Computed values

MN12-SX predicts that RhAsSe [P213] (+0.75% biaxial strain in the (111) plane) has a calculated smallest direct gap of 2.283 eV. PBEsol+DMFT gives F6NiPt [R-3] (-1.5% biaxial strain in the (10-10) plane) a largest lasting moment of a d shell in the paramagnet of 1.915 μB and a largest instantaneous moment of a d shell of 1.940 μB.